Simulation summary

Ruddlesden-Popper Sr2TiO4 (I4/mmm), +1.5% biaxial strain in the (100) plane, other dimensions held; DFT (r2SCAN); total energy per atom referenced to zero strain 6.174 meV atom⁻¹; mean in-plane stress (negative in compression) 4.640 GPa
Zn₃MgO₄ (P3m1, trigonal), uniaxial strain ε = -1% along [0001]; rigid-ion Morse (force field); total energy per atom referenced to zero strain 0.281 meV atom⁻¹; stress along the uniaxial loading direction (positive for tension) -0.740 GPa
Ga₄Br₇ (R3̄m, rhombohedral), biaxially strained by -0.75% in the (0001) plane; PET-MAD-S 1.6 (machine-learned potential); total energy per atom referenced to zero strain 0.385 meV atom⁻¹; mean in-plane stress (negative in compression) -0.272 GPa
cubic BiBa₂SbO₆, uniaxial strain ε = -2% along [111]; SevenNet-0 (machine-learned potential); total energy per atom referenced to zero strain 2.577 meV atom⁻¹; stress along the uniaxial loading direction (positive for tension) -2.562 GPa
Ga₂In₂SSe₃, 2D slab, biaxially strained in plane by +4.8%; DFT (PBE); total energy per atom referenced to zero strain 30.71 meV atom⁻¹; mean in-plane 2D stress (positive = tensile) 2.924 N/m
InTaPCl, 2D slab, biaxially strained in plane by +1.5%; DFT (PBE); total energy per atom referenced to zero strain 4.347 meV atom⁻¹; mean in-plane 2D stress (positive = tensile) 1.998 N/m
WMoTe4, sheet, -0.75% uniaxial strain in its plane, at right angles to a shortest lattice vector; DFT (PBEsol); total energy per atom referenced to zero strain 0.575 meV atom⁻¹; 2D uniaxial stress σ (positive in tension) -0.701 N/m
PtZrSi (Pnma, orthorhombic), [100], [001] shear strain component = +1.5%; PET-OMat-S (machine-learned potential); total energy per atom referenced to zero strain 1.143 meV atom⁻¹; shear stress τ 1.474 GPa
MoW₂O₉ (Cmmm, orthorhombic), uniaxial strain ε = -0.75% along [001]; DFT (PBEsol); total energy per atom referenced to zero strain 1.668 meV atom⁻¹; stress along the uniaxial loading direction (positive for tension) -4.424 GPa
In5GaN6 (P3m1), +3% biaxial strain in the (0001) plane, other dimensions held; DFT (PBEsol); total energy per atom referenced to zero strain 24.59 meV atom⁻¹; mean in-plane stress (negative in compression) 8.513 GPa
NiSiN₂ (P3m1, trigonal), [112̄0], [0001] shear strain component = +4.5%; DFT (PBE) (remark: doubtful: it includes the strain energy of another functional's geometry); total energy per atom referenced to zero strain 3.923 meV atom⁻¹
zinc-blende SnC, uniaxial strain ε = +1.6% along [110]; PET-MAD-S 1.6 (machine-learned potential); total energy per atom referenced to zero strain 2.669 meV atom⁻¹; stress along the uniaxial loading direction (positive for tension) 3.322 GPa